{"compound": "TaBr5* → TaBr4* + Br* on H-precovered, Al-terminated Al3Ta(110) (17.2 H/nm²)", "system": "1.4 nm² cell", "method": "rev-vdW-DF2", "remark": "this method missed its lab check on clean surfaces' barriers; the surface itself rearranges; the layer rearranges into a higher form than its reference, and a lower one may exist; it may split as it lands; the saddle has no imaginary mode on a rigid slab; the search may have missed a lower arrangement of the layer; may include a further rebuilding of the surface; the saddle is mainly another motion than the bond's breaking", "reaction barrier measured from the adsorbed reactant [eV]": 0.22}
{"compound": "reaction Zr(cyclo[CCHCHCHCH])(Cp)* → Zr(Cp)* + cyclo[CCHCHCHCH]* on Al-terminated D023-ZrAl3(110)", "method": "harmonic transition-state theory on RPBE//rev-vdW-DF2", "log10 of the site-normalized backward rate constant in s⁻¹ at unit coverages, 300 °C": 5.0}
{"compound": "surface reaction Al(C2H5)2(ads) + RuCl2(CO)3(ads) → Al(C2H5)2Cl(ads) + RuCl(CO)3(ads) on Al/Ru-terminated RuAl(110)", "method": "harmonic transition-state theory on RPBE//rev-vdW-DF2", "remark": "a much lower path may exist; only an estimate, as no saddle converged", "lg(kf/s⁻¹) at 200 °C, site-normalised, unit coverages": -1.8, "lg(kf/s⁻¹) at 300 °C, site-normalised, unit coverages": 0.7, "lg(kf/s⁻¹) at 400 °C, site-normalised, unit coverages": 2.5, "log10 of the site-normalized backward rate constant in s⁻¹ at unit coverages, 300 °C": -1.9}
{"compound": "F on O's site in amorphous In-Ga-Zn oxide (In:Ga:Zn = 1:4:1)", "system": "at an O site originally bonded to Ga at 1.82 Å, Ga at 1.83 Å, Zn at 2.02 Å, Fermi level at the conduction band minimum, against ½F2 and ½O2", "method": "HISS", "remark": "a learned potential made the glass; not checked against measurements; one site in one model; it settled at another place or with other bonds; includes a lasting rearrangement of the glass", "energy required to form the defect in charge state +1 [eV]": -0.07}
{"compound": "Ga dangling bond (backed by two As and one O) with added O near the interface of Al2O3 on cation-terminated In0.5Ga0.5As(001)", "system": "0.4 Å into the In0.5Ga0.5As from interface 1, the upper cation-terminated (001) face of In0.5Ga0.5As against Al2O3", "method": "TASK", "remark": "one site in one model; one charge is only metastable; a lower structure may be missing; the passivant also bonds to other atoms; includes a wider rearrangement of the stack; the same calculation in HSE06 missed its lab check", "+1/-1 trap level above the In0.5Ga0.5As valence band edge [eV]": -0.07, "0/-1 trap level above the In0.5Ga0.5As valence band edge [eV]": -0.31}
{"compound": "bare Cu(110) substrate", "system": "ordered monolayer of the phosphonic acid C8H19O3P (R-PO(OH)2 → RPO3H* + ½ H2, R = octyl)", "method": "optB88-vdW on rev-vdW-DF2 geometries", "remark": "not checked against measurements; a thicker slab binds a little more weakly; a small difference, which magnifies errors", "grafting energy per additional molecule between grafting densities of 3.19 and 3.72 nm⁻² (negative = favourable) [eV]": -4.1, "grafting energy per additional molecule between grafting densities of 3.72 and 4.46 nm⁻² (negative = favourable) [eV]": -3.4}
{"compound": "α-cristobalite SiO2(101) with 4.9 single silanols per nm²", "system": "band of the C-C stretch of CH bonded to two C and Hf (mixed with the rock of CH3 bonded to N; the lower in wavenumber of 2 such; one mode per cell) at the reacting site before the step O-Hf(C5H5)(NMe2)2* → O-HfH(C5H5)(NMe2)* + MeN=CH2 (earlier: HfCp(NMe2)3 binds at O-H and loses NMe2 as HNMe2), 1.6 nm² cell", "method": "rev-vdW-DF2", "avg. bond length (stretching bonds) [angstrom]": 1.421}
{"compound": "monoclinic ZrO2", "system": "Si-for-Zr substitution paired with a Ta-for-Zr substitution, charge 0, spin 1/2, about C1 symmetry, nucleus: O with 1 Si at 1.66 Å and 2 Zr at 2.14 to 2.20 Å, 1.66 Å from the atom with the most spin", "method": "r2SCAN on HSE06 geometries", "remark": "this charge is never the stable one; in a test radical the isotropic part was over 25% off the all-electron value", "Fermi contact hyperfine coupling a_iso of ¹⁷O [MHz]": -65.6, "¹⁷O anisotropic hfi parameter (A∥ − a)/2 [MHz]": -8.56}
{"compound": "amorphous In-Ga mixed oxide with a molar In-to-Ga ratio of 1:1", "system": "O atom (bonded to 1 In and 2 Ga; 3.70 Å from the defect) at an O vacancy (charge 0; the missing O was bonded to 3 In and 1 Ga; nearest metals In at 1.7 Å, Ga at 1.8 Å, In at 2.2 Å, In at 2.6 Å and Ga at 3.0 Å)", "method": "LAK on r2SCAN geometries", "remark": "such values missed their lab check; a learned potential made the glass", "¹⁷O quadrupole coupling constant (C_Q) [MHz]": 3.32}
{"compound": "Si3N4/GaN (polar faces)", "system": "Si atom (bonded to 3 N at 1.71 to 1.79 Å; 1.6 Å from the defect's centre; 4.4 Å into the amorphous Si3N4 from the interface at the Ga face (0001) of GaN) at an N vacancy (charge +1; 3.4 Å into the amorphous Si3N4 from the interface at the Ga face (0001) of GaN) in a stack", "method": "HSE06 ΔSCF", "remark": "atoms' shifts narrowly missed their lab check; one small model of the interface; the frozen core made Si's shifts 12% too large in test molecules", "XPS binding-energy shift of Si 2p from the same atom's defect-free value [eV]": 0.15}
{"compound": "monoclinic HfO2", "space_group": "P21/c", "system": "F on O's site next to Nb on Hf's site, charge 0, spin 1, on the O site with 3 Hf at a mean 2.08 Å, about C1 symmetry, nucleus: O with 3 Hf at 2.12 to 2.22 Å and 1 Nb at 2.17 Å, 2.17 Å from the atom with the most spin", "method": "r2SCAN on HSE06 geometries", "electric quadrupole interaction constant eQV_zz/h of O-17 [MHz]": -1.33, "Voronoi spin population of the atom [electrons]": 0.059}
{"compound": "attack of aqueous OH⁻, accompanied by N(CH3)4⁺, that breaks the Ge–Ge bond of the Ge cluster model GeH2(OH)-GeH3", "system": "3 further explicit waters, etchant at 1 mol/L, its parts already together, associative path", "method": "ωB97M-V/C-PCM//B3LYP-D4", "remark": "this method missed its lab check; the change with temperature is unreliable; ωB97M-V's barriers for Ge and SiGe are far above those from measured etch rates", "lg(k/s⁻¹) per bond from Eyring theory at 80 °C and c(preassociated etchant) = 1 mol/L": 3.6}
{"compound": "silicon-rich hydrogenated amorphous silicon nitride (SiN:H) with 13% H (modelled as Si52N56H16)", "system": "one NH3 molecule, at one cell's lowest site, centred 2.31 Å from the nearest atom of the undisturbed glass, closest contact N to Si 1.99 Å", "method": "r2SCAN+rVV10", "remark": "not checked against measurements; the glass is a bond-switching model; for the intact gas, which may also react with the glass", "incorporation energy E_inc (free-gas reference, negative means bound) [eV]": -0.96, "zero-point energy correction to the solution energy [eV]": 0.16}
{"compound": "bixbyite Sc2O3", "system": "interstitial H, net spin 1 μB at charge 0 and 0 μB at charge -1", "method": "HISS", "remark": "one charge is never the lowest (negative U); such values missed their lab check", "lattice relaxation energy in charge state 0, starting from the relaxed structure of charge state -1 [eV]": 1.68, "Huang–Rhys S of the final charge state 0 after a vertical transition at the geometry of charge state -1": 35, "effective phonon energy at charge 0, 0/-1 configuration coordinate [meV]": 45, "lattice relaxation energy in charge state -1, starting from the relaxed structure of charge state 0 [eV]": 1.81, "Huang–Rhys S of the final charge state -1 after a vertical transition at the geometry of charge state 0": 36, "effective phonon energy at charge -1, 0/-1 configuration coordinate [meV]": 47}
{"compound": "otherwise H-covered Si(110)", "system": "reaction SiHCl3(g) → SiCl3* + H* (dissociative adsorption) at two top atoms that face each other across a trough (bare Si and bare Si), 1.25 nm² cell", "method": "r2SCAN+rVV10", "d(Si–Si) at the TS (bond formed) [angstrom]": 3.45, "d(H–Si) at the TS (bond formed) [angstrom]": 1.95, "transition-state interatomic distance of the Si–H bond broken in the reaction [angstrom]": 1.58, "lower bound on ν_imag at the transition state [1/cm]": 620}
{"compound": "IrAl", "space_group": "Pm-3m, no. 221", "system": "vacancy-mediated Mo diffusion, on Al's site, paired with a vacancy of Al", "method": "optB86b-vdW on r2SCAN geometries", "remark": "not checked against measurements; activation energies built on it missed their lab check", "migration barrier in all three dimensions [eV]": 3.22, "E_saddle,max (solute hops) − E_min (solute–vacancy pair) [eV]": 3.22}
{"compound": "all-amorphous Al2O3-on-InGaZnO4 stack", "system": "O atom (bonded to 1 H at 1.00 Å and 2 Ga at 1.80 to 2.00 Å; bonded to the added H; 2.4 Å into the amorphous InGaZnO4 from the interface) at an O vacancy with added 2 H (charge +4; 1.9 Å into the amorphous InGaZnO4 from the interface) in a stack", "method": "r2SCAN ΔSCF on HSE06 geometries", "remark": "atoms' shifts narrowly missed their lab check; one small model of the interface; includes a wider rearrangement of the stack; atoms move off their sites; the passivant doesn't stay bonded at the defect", "XPS binding-energy shift of O 1s from the same atom's defect-free value [eV]": 2.96}
{"compound": "CH2C(O)CCHCHC(ads) → CHC(O)CCHCHC(ads) + H(ads) on the Pt(111) surface", "method": "r2SCAN+rVV10//rev-vdW-DF2", "remark": "not checked against measurements", "ΔE_rxn (species adsorbed separately) [eV]": -0.05}
{"compound": "RhCl(CO)2* on Al-precovered Rh(111), 11.9 Al nm⁻²", "system": "1.01 nm² cell", "method": "RPBE//rev-vdW-DF2", "remark": "the same calculation in rev-vdW-DF2 missed its lab check on clean surfaces; a bond is so stretched that an adsorbate may be little more than its pieces; an adsorbed state may be short-lived; it may split as it lands; the search may have missed a lower arrangement of the layer", "adsorption energy, with more negative values meaning stronger binding [eV]": -3.05, "weakening of adsorption relative to the clean surface (positive if weaker) [eV]": -1.13}
{"compound": "IrO2", "space_group": "P4_2/mnm, no. 136", "system": "S at a vacancy trap on the O sublattice", "method": "r2SCAN+rVV10 on rescaled r2SCAN geometries", "remark": "not checked against measurements", "base-10 logarithm of the number of vacancies per host atom needed to bind half of the sulfur atoms at 100 °C": -73.5, "base-10 logarithm of the number of vacancies per host atom needed to bind half of the sulfur atoms at 400 °C": -40.8, "base-10 logarithm of the number of vacancies per host atom needed to bind half of the sulfur atoms at 800 °C": -25.6}
{"compound": "MgZn3Se4", "space_group": "P-43m, no. 215", "system": "As-for-Zn substitution, an ordered alloy", "method": "DD-RSH-CAM", "r_min(As–Se), charge state q = +3 [angstrom]": 2.35, "displacement of As from the lattice site in charge state +3 [angstrom]": 0.03, "r_min(As–Se), charge state q = +2 [angstrom]": 2.48, "displacement of As from the lattice site in charge state +2 [angstrom]": 0.00, "r_min(As–Se), charge state q = +1 [angstrom]": 2.58, "displacement of As from the lattice site in charge state +1 [angstrom]": 0.01}
{"compound": "R-3c α-Ga2O3 with 1.04% F_O (F concentration 6.5×10²⁰ cm⁻³)", "system": "periodic array of neutral dopants, at the undoped r2SCAN lattice, no spin-orbit coupling", "method": "LAK on r2SCAN geometries", "remark": "the same calculation in HSE06 missed its lab check", "calculated host band gap change from the same number of free electrons alone (jellium countercharge, no dopant atoms) [eV]": -0.006, "optical effective mass m*_opt of the dopant-free host with as many extra electrons and a uniform neutralizing background [mₑ]": 0.376, "unscreened ħω_p (undoped host, same electron count, jellium background) [eV]": 1.54}
{"compound": "amorphous In-Ga-Zn oxide (In:Ga:Zn = 4:1:1)", "system": "O atom (bonded to 1 In and 2 Zn; 3.69 Å from the defect) at an O vacancy with one H 3.2 Å away (charge -1; as H on metal; the missing O was bonded to 2 In, 1 Ga and 1 Zn; the metals nearest to the vacant site are Ga at 1.5 Å, In at 1.9 Å, In at 2.1 Å, Ga at 3.7 Å and In at 3.8 Å)", "method": "r2SCAN meta-GGA", "remark": "not checked against measurements; a learned potential made the glass; it may ionize in a larger cell; metals trap two of the electrons, and in HSE06 such forms are almost never as stable as charge +1; includes a lasting rearrangement of the glass; without the cell's charged background, about 0.2 eV higher per unit of positive charge; with the core hole its sign may differ", "initial-state O 1s binding energy relative to the average for oxygen in the defect-free film [eV]": -0.57, "initial-state O 1s core-level binding energy shift relative to the same atom in the defect-free structure [eV]": 0.08}
{"compound": "(110) face of AlAs, otherwise bare", "system": "reaction CH3* + H* → CH4(g) (recombinative desorption) at two top atoms that face each other across a trough (Al-CH3 and As-H), 1.36 nm² cell", "method": "RPBE//r2SCAN+rVV10", "remark": "not checked against measurements", "energy of reaction including desorption of the gaseous product [eV]": -0.85, "reaction energy to the adsorbed products, before desorption [eV]": -0.71, "energy of desorption of the volatile reaction product [eV]": -0.14}